formula  system  functional  remark  result
an O vacancy with added N near the interface of amorphous SiO2 on amorphous InGaZnO4 (model 2)  0.5 Å into the amorphous InGaZnO4 from interface 2  hybrid DFT (HSE06)  one site in one model; a metastable level; this method missed its lab check  (+1/0) charge transition level above the a-InGaZnO₄ VBM 1.61 eV; (0/-1) charge transition level above the a-InGaZnO₄ VBM 1.43 eV
Sn_Ga with added H near the a-Al₂O₃/a-InGaZnO₄ interface  2.5 angstroms inside the InGaZnO₄ (amorphous) from interface 1  HISS  one site in one model; one charge is only metastable; the glass itself may hold the carrier; includes a wider rearrangement of the stack; the same calculation in HSE06 missed its lab check  (+2/0) charge transition level above the a-InGaZnO₄ VBM 4.04 eV